Calculated properties

At the rVV10 level, NaSbOCl<sub>4</sub> in C2/m, No. 12 shows a calculated density of 3.149 g cm⁻³, an average nearest-neighbour interatomic distance of 2.380 Å, a length of lattice vector a of 12.42 Å, a b of 3.910 Å, a cell length c of 6.938 Å and a β (conventional cell) of 108.8 degrees.

At the r2SCAN level, WRh<sub>4</sub> in I4/mmm, No. 139 shows a calculated density of 13.96 g cm⁻³, an average nearest-neighbour interatomic distance of 2.675 Å, a length of lattice vector a of 2.720 Å, a cell length c of 19.14 Å and an average nearest-neighbor distance at the 12-coordinate W site of 2.705 Å.

According to r2SCAN, Al5As4Sb in R3m has a calculated density of 3.829 g cm⁻³, an average nearest-neighbour interatomic distance of 2.476 Å, a length of lattice vector a of 4.084 Å and an average nearest-neighbor distance at the 4-coordinate Al site of 2.504 Å.

At the r2SCAN level, TiZrSnC in P-6m2, No. 187 shows a calculated density of 6.798 g cm⁻³, an average nearest-neighbour interatomic distance of 2.415 Å, a length of lattice vector a of 3.273 Å, a cell length c of 14.21 Å and an average nearest-neighbor distance at the 3-coordinate Ti site of 2.165 Å.

At the r2SCAN level, CdBe<sub>3</sub>Te<sub>4</sub> in R3m, No. 160 shows a calculated density of 5.285 g cm⁻³, an average nearest-neighbour interatomic distance of 2.485 Å, a length of lattice vector a of 4.135 Å, a cell length c of 41.38 Å and an average nearest-neighbor distance at the 4-coordinate Be site of 2.493 Å.

In experiments on Pt (Fm-3m), the density is 21.4 g/cm³ (at STP). According to PBEsol, platinum in P6<sub>3</sub>/mmc, No. 194 has a calculated density of 21.51 g cm⁻³, an average nearest-neighbour interatomic distance of 2.751 Å, a length of lattice vector a of 2.751 Å, a cell length c of 9.189 Å and a minimum Pt–neighbor distance d<sub>min</sub> of 2.751 Å.

According to HSE06, LiAgO<sub>2</sub> in C2/c, No. 15 has a calculated density of 5.111 g cm⁻³, an average nearest-neighbour interatomic distance of 1.960 Å, a length of lattice vector a of 5.524 Å, a b of 6.217 Å, a cell length c of 5.728 Å and a β (conventional cell) of 104.1 degrees.

According to HSE06, HgCd<sub>2</sub>Zn<sub>3</sub>Te<sub>6</sub> in P3m1, No. 156 has a calculated density of 5.974 g cm⁻³, an average nearest-neighbour interatomic distance of 2.726 Å, a length of lattice vector a of 4.487 Å, a cell length c of 22.11 Å and an average nearest-neighbor distance at the 4-coordinate Hg site of 2.808 Å.

According to r2SCAN, PbPtO₄ in Cmmm has a calculated density of 10.25 g cm⁻³, an average nearest-neighbour interatomic distance of 2.032 Å, a length of lattice vector a of 6.723 Å, a b of 6.824 Å, a cell length c of 3.293 Å and an average nearest-neighbor distance at the 6-coordinate Pb site of 2.166 Å.

According to r2SCAN, Mo<sub>4</sub>GeC<sub>2</sub>Sb in P-6m2, No. 187 has a calculated density of 8.903 g cm⁻³, an average nearest-neighbour interatomic distance of 2.295 Å, a length of lattice vector a of 3.208 Å, a cell length c of 12.60 Å and an average nearest-neighbor distance at the 3-coordinate Mo site of 2.144 Å.

At the r2SCAN level, TaNiAl in Imma shows a calculated density of 10.68 g cm⁻³, an average nearest-neighbour interatomic distance of 2.571 Å, a length of lattice vector a of 4.851 Å, a b of 4.992 Å, a cell length c of 6.847 Å and an average nearest-neighbor distance at the 6-coordinate Ni site of 2.436 Å.

According to r2SCAN, Ga<sub>7</sub>As<sub>6</sub>N in I-4m2, No. 119 has a calculated density of 5.434 g cm⁻³, an average nearest-neighbour interatomic distance of 2.366 Å, a length of lattice vector a of 3.904 Å, a cell length c of 38.16 Å and an average nearest-neighbor distance at the 4-coordinate N site of 2.147 Å.

At the PBEsol level, Tl<sub>3</sub>BiSe<sub>3</sub> in R3m, No. 160 shows a calculated density of 8.525 g cm⁻³, an average nearest-neighbour interatomic distance of 2.866 Å, a length of lattice vector a of 9.523 Å, a cell length c of 7.881 Å and an average nearest-neighbor distance at the 3-coordinate Bi site of 2.714 Å.

According to r2SCAN, Sr<sub>4</sub>SnTe<sub>5</sub> in I4/mmm, No. 139 has a calculated density of 5.002 g cm⁻³, an average nearest-neighbour interatomic distance of 3.295 Å, a length of lattice vector a of 4.697 Å, a cell length c of 33.32 Å and an average nearest-neighbor distance at the 6-coordinate Sr site of 3.331 Å.

According to HSE06, PbAg<sub>2</sub>Se<sub>2</sub> in I4/mmm, No. 139 has a calculated density of 8.286 g cm⁻³, an average nearest-neighbour interatomic distance of 2.887 Å, a length of lattice vector a of 4.025 Å, a cell length c of 14.37 Å and an average nearest-neighbor distance at the 8-coordinate Pb site of 3.299 Å.

At the r2SCAN level, Mo<sub>3</sub>Cu in P2/m, No. 10 shows a calculated density of 9.857 g cm⁻³, an average nearest-neighbour interatomic distance of 2.615 Å, a length of lattice vector a of 2.615 Å, a b of 4.416 Å, a cell length c of 5.197 Å and a β (conventional cell) of 99.58 degrees.